1. Ge(111) whose top-layer Ge atoms each carry one Cl, etch step (*Ge)GeCl3 → *GeCl + GeCl2(g) (GeCl2 leaving; once the site has reacted with 2 HCl), periodic surface cell, 1.25 nm² in area: HSE06-D3(BJ)//r2SCAN+rVV10 (remark: r2SCAN+rVV10 missed its lab check on barriers; includes the strain of a crowded layer; its electronic state is in doubt) activation energy 0.47 eV, reverse reaction barrier with the products still adsorbed 0.82 eV, overall barrier including desorption (largest rise from any state to a later one) 0.47 eV
2. Si(111) whose top-layer Si atoms each carry one H, etch step (*Si)GeBr3 + H(g) → *Si• + GeHBr3(g) (H• breaking the last Ge-Si back bond, from the Ge side), periodic surface cell, 1.15 nm² in area: RPBE//r2SCAN+rVV10 (remark: r2SCAN+rVV10 missed its lab check on barriers; its electronic state is in doubt; semilocal DFT tends to lower or remove radicals' barriers; the saddle covers only a later part of the step) E$_{a}$ from the initial state of the path 0.13 eV, overall barrier including desorption (largest rise from any state to a later one) 0.13 eV
3. amorphous WO3 with 4.1 OH per nm² (a model of tungsten's native oxide), reaction OH* + aniline → NHPh* + H2O, 1.46 nm² cell: r2SCAN+rVV10 (remark: this method missed its lab check on barriers; from a constrained structure, not a true saddle; one patch of a glass that a learned potential made) reaction barrier from the adsorbed state 1.73 eV, transition-state energy referenced to the reactants at infinite separation 0.64 eV
4. pristine rutile SnO$_{2}$(110), ligand transfer O* + Hhfac → O-H* + hfac*, which hands hfac to a top Sn atom (originally bonded to 5 O), periodic surface cell, 1.29 nm² in area: rev-vdW-DF2//r2SCAN+rVV10 (remark: not checked against measurements; a lower path may exist; sensitive to the slab's thickness) energy barrier from the adsorbed state 0.22 eV, energy of the TS referenced to the separated reactants -1.02 eV, backward reaction barrier 1.49 eV, overall activation barrier (maximum energy increase from any state to a subsequent one) 0.22 eV
5. clean Si(001)-2×1, reaction Si2H6(g) → Si2H5* + H* (dissociative adsorption) at neighbouring atoms of two dimers in one row (bare Ge and bare Ge), 2.36 nm² cell: RPBE//r2SCAN+rVV10 (remark: r2SCAN+rVV10 missed its lab check on barriers; a state with two lone dangling bonds may have a lower, spin-polarized form) energy barrier measured from the adsorbed state 0.59 eV, apparent barrier referenced to separated reactants 0.75 eV, backward reaction barrier 1.33 eV, effective energy barrier (largest climb from any state to any later state on the path) 0.75 eV
6. Cu2O(100) with 5.6 bridging OH per nm² (a model of copper's native oxide), reaction O-H* + MoO2Br2 → O-MoO2Br* + HBr, 1.43 nm² cell: optB88-vdW//r2SCAN+rVV10 (remark: r2SCAN+rVV10 missed its lab check on barriers; an electron probably moves on adsorption; its electronic state is in doubt; the path was followed in a higher electronic state) reaction barrier from the adsorbed state 0.65 eV
7. β-Si$_{3}$N$_{4}$(0001) with surface densities of 6.0 NH$_{2}$/nm² and 6.0 NH/nm², etch step (*N)2(*NH)Si(NH2) + HBr(g) → (*N)2(*NH)SiBr + NH3(g) (HBr replacing NH2), periodic surface cell, 1.50 nm² in area: HSE06-D3(BJ)//r2SCAN+rVV10 (remark: r2SCAN+rVV10 missed its lab check on barriers; a higher saddle may lie on the way; the saddle covers only a later part of the step) E$_{a}$ from the initial state of the path 1.99 eV, energy of the TS referenced to the separated reactants 0.73 eV
8. amorphous Al2O3 with 7.2 OH per nm², reaction Mo(C6H6)2 → Mo(C6H6)* + C6H6 at a full inhibitor layer of acetylacetone (enol) (bound by Hacac + OH* → C5H7O2* + H2O; 3.6 per nm²), less one molecule per cell,, 1.11 nm² cell: r2SCAN+rVV10 (remark: not checked against measurements; a lower path may exist; from a constrained structure, not a true saddle; one patch of a glass that a learned potential made; the constraint may raise the top; the slab has a lower form; the true top may be higher) reaction barrier from the adsorbed state 2.36 eV
9. 4H-SiC (0001) surface with the remaining sites H-covered, reaction H2(g) + Cl* → H* + HCl(g) (exchange with a surface group; the two bonds swap partners) at a surface Si atom, Si-H at a neighbouring site, 0.98 nm² periodic surface cell: RPBE//r2SCAN+rVV10 (remark: not checked against measurements) energy barrier measured from the adsorbed state 2.59 eV, apparent barrier referenced to separated reactants 2.60 eV, reverse activation barrier measured from the adsorbed final state 1.91 eV
10. O-terminated TiN(111) with 1 ML O on the sites of the next N layer and H on 1/3 of the O atoms, reaction O-H* + Mo(NMe2)4 → O-Mo(NMe2)3* + HNMe2 (Mo(NMe2)4 = tetrakis(dimethylamido)molybdenum), 0.93 nm² of surface per supercell: optB88-vdW//r2SCAN+rVV10 (remark: r2SCAN+rVV10 missed its lab check on barriers; a lower, reacted state exists; from a constrained structure, not a true saddle) reaction barrier from the adsorbed state 0.07 eV
11. bare copper(111), reaction SiMe3(OMe) → C4H11OSi* + H* (by C-H scission; SiMe3(OMe) = methoxytrimethylsilane), 0.88 nm² of surface per supercell: r2SCAN+rVV10 (remark: this method missed its lab check on barriers) reaction barrier from the adsorbed state 1.22 eV, transition-state energy referenced to the reactants at infinite separation 0.53 eV
12. adsorbate-free Co(0001), reaction H2 → H* + H* (dissociative adsorption), slab model with a 0.84 nm² lateral cell: RPBE//r2SCAN+rVV10 (remark: r2SCAN+rVV10 missed its lab check on barriers) energy barrier measured from the adsorbed state 0.08 eV, apparent barrier referenced to separated reactants 0.06 eV, backward reaction barrier 0.77 eV
13. Si$_{0.75}$Ge$_{0.25}$(001)-(2×1) with H background coverage around the reaction site, fully strained to Si (−1.0%), reaction Si2H6(g) → SiH3* + SiH3* (dissociative adsorption) at the two atoms of one dimer (bare Si and bare Si), slab model with a 2.36 nm² lateral cell: ωB97M-V//r2SCAN+rVV10 (remark: r2SCAN+rVV10 missed its lab check on barriers; one random arrangement of the alloy) energy barrier measured from the adsorbed state 0.77 eV, apparent barrier referenced to separated reactants 0.19 eV, backward reaction barrier 2.98 eV, effective energy barrier (largest climb from any state to any later state on the path) 0.77 eV
14. OH-terminated α-cristobalite SiO$_{2}$(101), 4.9 single SiOH/nm², reaction O-H* + Cu(dmap)2 → O-Cu(dmap)* + Hdmap (first ligand exchange; dmap = 1-dimethylamino-2-propoxo), slab model with a 1.63 nm² lateral cell: r2SCAN+rVV10 (remark: this method missed its lab check on barriers) energy barrier measured from the adsorbed state 0.09 eV, apparent barrier referenced to separated reactants -1.84 eV, reverse activation barrier measured from the adsorbed final state 0.02 eV, overall energy barrier including desorption (largest rise from any state to a later one) 1.63 eV
15. hydroxylated monoclinic HfO2(-111), with 2.3 terminal OH and 2.3 bridging OH per nm², reaction O-H* + Hf(OMe)4 → O-Hf(OMe)3* + MeOH (first ligand exchange), 1.31 nm² cell: RPBE//r2SCAN+rVV10 (remark: r2SCAN+rVV10 missed its lab check on barriers; a higher saddle may lie on the way) energy barrier measured from the adsorbed state 0.62 eV, apparent barrier referenced to separated reactants -0.51 eV, reverse activation barrier measured from the adsorbed final state 0.12 eV, overall energy barrier including desorption (largest rise from any state to a later one) 0.68 eV
16. adsorbate-free InP(001) in the 2×4 mixed-dimer structure, reaction Sb(CH3)3(g) → Sb(CH3)2* + CH3* (dissociative adsorption; Sb(CH3)2 goes to the In atom and CH3 to the P atom) at the two atoms of one dimer (bare In and bare P), slab model with a 2.77 nm² lateral cell: r2SCAN+rVV10 (remark: this method missed its lab check on barriers) energy barrier measured from the adsorbed state 2.48 eV, apparent barrier referenced to separated reactants 1.66 eV, backward reaction barrier 2.82 eV
17. otherwise H-covered Si(001)-2×1, with one P atom in the nearest like top site that isn't bonded to the site, reaction Cl* + H* → HCl(g) (recombinative desorption) at neighbouring atoms of two dimers in one row (Si-Cl and Si-H), no H on P, 2.36 nm² cell: HSE06-D3(BJ)//r2SCAN+rVV10 (remark: r2SCAN+rVV10 missed its lab check on barriers; a lower path may exist) activation energy 2.96 eV, reverse activation barrier measured from the adsorbed final state 0.08 eV, overall energy barrier including desorption (largest rise from any state to a later one) 3.13 eV
18. amorphous MoO3 with 4.1 OH per nm² (a model of molybdenum's native oxide), reaction O-H* + SiMe3(NMe2) → O-SiMe3* + HNMe2 (SiMe3(NMe2) = (dimethylamino)trimethylsilane), 1.46 nm² cell: optB88-vdW//r2SCAN+rVV10 (remark: r2SCAN+rVV10 missed its lab check on barriers; a lower, reacted state exists; an electron probably moves on adsorption; from a constrained structure, not a true saddle; one patch of a glass that a learned potential made; the adsorbed molecule is an ion) reaction barrier from the adsorbed state 0.40 eV
19. otherwise bare In$_{0.25}$Ga$_{0.75}$N(10$\bar{1}$0), reaction H* + H* → H2(g) (recombinative desorption) at two bonded surface atoms (Ga-H and N-H), slab model with a 1.39 nm² lateral cell: ωB97M-V//r2SCAN+rVV10 (remark: r2SCAN+rVV10 missed its lab check on barriers; one random arrangement of the alloy) activation energy 2.62 eV, reverse activation barrier measured from the adsorbed final state 0.82 eV
20. amorphous-phase Ta$_{2}$O$_{5}$, reaction Ta-O + H2O → Ta-OH + H-O of one molecule with one Ta-O bond, one typical bond, r = 1.81 Å, θ(Ta–O–Ta) = 141°, nearest neighbors of attacked Ta: 5 O, of leaving O: 2 Ta: PBE0-D3(BJ) on r2SCAN+rVV10 geometries (remark: barely checked against measurements; a learned potential made the glass; other bonds change too; probably about 0.2 eV too low, to judge by coupled cluster on molecules; the search is unsure in glasses with a metal; includes the molecule's move from another atom, where it may react more easily; the attacked bond doesn't fully break) transition-state energy above the molecule's lowest state beside the bond 1.28 eV
21. adsorbate-free Mo(110), reaction EtSH → SEt* + H* (dissociative adsorption), slab model with a 1.12 nm² lateral cell: r2SCAN+rVV10 (remark: this method missed its lab check on barriers; no saddle was found; the barrier from the intact adsorbed state is unknown) activation barrier relative to the start of the reaction pathway 0.00 eV
22. clean AlAs(110), reaction In (adatom) + Al (top layer) → In (top layer) + Al (adatom) (an adatom's exchange into the top layer), 1.36 nm² cell: RPBE//r2SCAN+rVV10 (remark: not checked against measurements) activation energy 1.57 eV, backward reaction barrier 0.39 eV
23. clean Si(001)-(2×1) with a subsurface Sn atom under the reaction site, reaction Si2H6(g) → Si2H5* + H* (dissociative adsorption) at the two atoms of one dimer (bare Si and bare Si), slab model with a 2.36 nm² lateral cell: RPBE//r2SCAN+rVV10 (remark: r2SCAN+rVV10 missed its lab check on barriers) energy barrier measured from the adsorbed state 0.08 eV, apparent barrier referenced to separated reactants 0.26 eV, backward reaction barrier 1.84 eV, effective energy barrier (largest climb from any state to any later state on the path) 0.26 eV
24. amorphous TiO2 with 4.1 OH per nm², carrying the product of Mo(CO)6 → Mo(CO)5* + CO, reaction Mo(CO)5* + H2 → Mo(CO)5(H2) (which leaves the surface), 1.46 nm² cell: optB88-vdW//r2SCAN+rVV10 (remark: not checked against measurements; one patch of a glass that a learned potential made) reaction barrier from the adsorbed state 0.72 eV, transition-state energy referenced to the reactants at infinite separation 0.63 eV, ΔE, separated reactants → adsorbed products 0.13 eV, ΔE$_{r}$ for non-interacting reactants going to non-interacting products 0.92 eV, energy cost of desorbing the volatile by-product 0.80 eV
25. amorphous InGaZnO4 with 6.9 OH per nm², reaction O-H* + O-AlMe(OiPr)* → (O)2Al(OiPr)* + CH4 (later ligand exchange; following O-H* + AlMe2(OiPr) → O-AlMe(OiPr)* + CH4; the grafted Al is bonded to two O of the surface), 1.16 nm² cell: r2SCAN+rVV10 (remark: this method missed its lab check on barriers; one patch of a glass that a learned potential made) activation energy 2.15 eV, reverse reaction barrier measured from an intermediate 1.95 eV
26. F-terminated m-ZrO$_{2}$($\bar{1}$11) (18.0 F nm⁻²), ligand transfer F* + HBr → Br* + HF, which hands Br to a top Zr atom (originally bonded to 5 F and 3 O), periodic surface cell, 1.33 nm² in area: ωB97M-V//r2SCAN+rVV10 (remark: r2SCAN+rVV10 missed its lab check on barriers; no saddle was found; the ligand ends on another atom; the starting site has a lower form; the surface is metastable, as it has a lower form) energy barrier from the adsorbed state 0.67 eV
27. W(110) with 8.0×10¹⁴ F/cm² on its terrace, etch step *WOF3 + *F → WOF4(g) (the W is an adatom, and takes F from the terrace), periodic surface cell, 1.13 nm² in area: rev-vdW-DF2//r2SCAN+rVV10 (remark: not checked against measurements) activation energy 0.88 eV, E$_{a}$,rev (from an intermediate) 0.07 eV, overall barrier including desorption (largest rise from any state to a later one) 3.05 eV
28. amorphous Si$_{2}$N$_{2}$O (1.7 NH$_{2}$/nm², 3.4 OH/nm², 3.4 NH/nm²), reaction N-H* + RuO4 → N-RuO3(OH)*, 1.18 nm² of surface per supercell: rev-vdW-DF2//r2SCAN+rVV10 (remark: r2SCAN+rVV10 missed its lab check on barriers; an electron probably moves on adsorption; its edge-sharing tetrahedra may be unusually reactive; one patch of a glass that a learned potential made; the slab has a lower form) reaction barrier from the adsorbed state 1.26 eV